{"compound": "BeRb2SiTe2Se2", "space_group": "C2/c", "method": "r²SCAN+rVV10", "net magnetic moment μ [Bohr magnetons per atom]": 0.00}
{"compound": "ThCa26C27Se9", "space_group": "P-6m2", "method": "B3LYP", "calculated energy gap [eV]": 1.24}
{"compound": "Zn2Cd5Mg2S9", "space_group": "C2", "method": "r²SCAN+rVV10", "density [g/cc]": 4.12, "formation energy with respect to competing phases [meV/atom]": 20, "cohesive energy Ec [eV atom⁻¹]": 3.31}
{"compound": "ZnCdHg2SeS3", "space_group": "Cm", "method": "r²SCAN", "mean atomic volume [Å^3/atom]": 24.9}
{"compound": "2H-TaNaS2 (0001)", "method": "r²SCAN", "surface energy per unit area [J/m²]": 0.18}
{"compound": "Bi17GdSb6TeSe35", "space_group": "Pm", "method": "r²SCAN+rVV10", "remark": "the magnetic order is undecided", "largest site-resolved magnetic moment [Bohr magnetons]": 6.99, "magnetization [T]": 0.05, "lowest energy among non-FM spin configurations, referenced to FM [meV per magnetic atom]": 0.0}
{"compound": "Al16AsP15", "space_group": "P2/m", "method": "r²SCAN", "shear modulus [GPa]": 48, "Young modulus [GPa]": 123}
{"compound": "Nb8Cu2O21 (010)", "space_group": "C2/m", "method": "r²SCAN", "surface energy per unit area [J/m²]": 0.78}
{"compound": "GaSr5O2", "space_group": "Cmmm", "method": "r²SCAN", "net magnetic moment μ [Bohr magnetons per atom]": 0.00}
{"compound": "AuMg7Ca24O32 (11-1)", "space_group": "C2/m", "method": "r²SCAN", "surface energy per unit area [J/m²]": 1.11}
{"compound": "Zn2CdO3", "space_group": "Cmc2_1", "method": "the study of doping limits (r²SCAN, against HSE06's band edges)", "E_pin(p-type) − E_VBM [eV]": 0.22, "n-type pinning energy below the CBM [eV]": -1.67}
{"compound": "Ir8Ge7B (012)", "space_group": "Pm", "method": "PET-MAD, on structures that it relaxed and DFT didn't", "remark": "on the Ge3B side of (012), with the saddle 0.34 eV below the gas", "MLIP activation barrier Ea for H2O dissociation from the gas phase at MLIP-optimized geometries [eV]": 0.00}
{"compound": "La2Cu2O5", "space_group": "Cmcm", "system": "(010) surface", "method": "r²SCAN+U+rVV10", "surface energy per unit area [J/m²]": 0.58}
{"compound": "Rh2Er5B8", "space_group": "P-3m1", "method": "r²SCAN", "K0 [GPa]": 159}
{"compound": "Co6Gd2Ba2B6Br", "space_group": "I4/mmm", "method": "r²SCAN", "mean atomic volume [Å^3/atom]": 14.9}
{"compound": "Au5CuPt12", "space_group": "P31m", "method": "r²SCAN", "density [g/cc]": 19.94, "formation energy with respect to competing phases [meV/atom]": 39, "cohesive energy Ec [eV atom⁻¹]": 4.95, "total density of states (TDOS) at EF [per eV per atom]": 1.11}
{"compound": "AlNiTi", "space_group": "Imma", "method": "r²SCAN", "mean atomic volume [Å^3/atom]": 13.8}
{"compound": "MgK2SiO4 (012)", "space_group": "Pca2_1", "system": "another termination", "method": "r²SCAN", "remark": "perhaps lowered by a distortion", "surface energy per unit area [J/m²]": 0.79}
{"compound": "Mg14CuBS16", "space_group": "I-42m", "method": "r²SCANh", "mean atomic volume [Å^3/atom]": 21.5}
{"compound": "Ba9Bi2Te6", "space_group": "P21/c", "method": "r²SCAN+rVV10", "mean atomic volume [Å^3/atom]": 44.9}
{"compound": "Zn2Co4La6LiNaB4", "space_group": "P4mm", "system": "spin-restricted", "method": "r²SCAN+rVV10", "mean atomic volume [Å^3/atom]": 20.8}
{"compound": "W2SeS3", "space_group": "R3m", "method": "HSE06", "calculated energy gap [eV]": 1.56}
{"compound": "Ga9Co10Mn", "space_group": "I4/m", "method": "r²SCAN", "mean atomic volume [Å^3/atom]": 11.7}
{"compound": "Al17Lu4Gd8Si3O45N3", "space_group": "P1", "method": "r²SCAN", "formation energy with respect to competing phases [meV/atom]": 25}